| Crystal | System | Method | Remark | Result |
|---|---|---|---|---|
| 2H-MoS2 (P63/mmc) with N on 1.56% of the S sites (5.8×10²⁰ cm⁻³) | bulk layered crystal, periodic array of neutral dopants, at the undoped r2SCAN+rVV10 lattice, no spin-orbit coupling | LAK on r2SCAN+rVV10 geometries | not checked against measurements | Fermi level below the valence band edge (undoped host with as many holes in jellium) 0.323 eV |
| RuO₄(ads) on bare β-phase Si₃N₄(0001) | molecularly adsorbed at 0.67 per nm² | HSE06-D3//r2SCAN+rVV10 | not checked against measurements; not fully relaxed; the surface is metastable, as it has a lower form | adsorption energy (negative if bound) -6.88 eV |
| polar o-Hf₀.₅Zr₀.₅O₂ co-doped on the cation sublattice with Sr (6.25%) and Ta (12.5%) | zero stress, one Hf₁₃Zr₁₃Ta₄Sr₂O₆₄ special quasirandom structure (SQS) | DFT-LDA | not checked against measurements | lattice constant a 5.205 Å; lattice constant b 5.008 Å; lattice constant c 5.057 Å |
| fluorinated rutile SnO2(110), with 9.3 F per nm² | top Sn atom (originally bonded to 5 O and 1 F) carrying 3 tfac (the surface has 3 F fewer; tfac = trifluoroacetylacetonate), 1.29 nm² cell | r2SCAN+rVV10 | a state may be metastable; crowded by its periodic images; sensitive to the slab's thickness | Bader charge of the Sn atom 2.65 e; total Bader charge of the ligands -1.84 e; outward displacement of the Sn atom 2.41 Å; length of the Sn atom's shortest bond to the surface 2.04 Å; number of the Sn atom's remaining bonds to the surface 1 |